| Formula | Space group | Case | Theory | Remark | Result |
|---|---|---|---|---|---|
| monoclinic SiGe5N8 | Pm | neutral v_N center (site 1 of 8), supercell size: 28 atoms, reference: pure elements | PBEsol | - | formation energy 3.5 eV |
| TaNb3P4 | C2 | neutral P vacancy (site 3 of 3), 32-atom cell, from the pure elements | PBEsol | - | formation energy 4.6 eV |
| trigonal Zr2HfN3 | P-3m1 | Pb_Zr center, 1/8 substitution | r²SCAN | - | lattice constant a 3.259 Å; lattice constant c 8.031 Å; mean distance from the doped site to its 6 nearest neighbours 2.478 Å; change in volume per atom 3.602 % |
| Ag3In2BiO6 | C2/m | (010) surface, 5.1 Å film | PBEsol | - | surface energy 0.9 J/m2 |
| monoclinic In3Se2S | Cm | - | PBE+D3(BJ) | - | formation energy -0.5 eV/atom |
| hexagonal MoWN2 | P63/mmc | neutral Mo_W center, 32-atom supercell, +0.75% in-plane biaxial strain, (0001)-oriented in the ordered crystal's frame, pure-element reservoirs | optB88-vdW | doubtful: it includes the strain energy of another functional's geometry | formation energy -0.6 eV |
| Sb4TeS5 | - | sheet | LDA | - | mean distance to the nearest neighbour 2.573 Å; height between the outermost atoms 5.231 Å; lattice constant a 3.860 Å; lattice constant b 10.38 Å; mean distance from Te to its 3 nearest neighbours 3.060 Å; mean distance from S to its 3 nearest neighbours 2.664 Å |
| MnP-type NiGe(100) surface | - | 8.0 Å thin film | PBEsol | - | density of states within about 0.2 eV of the Fermi level 0.574 states/eV per atom |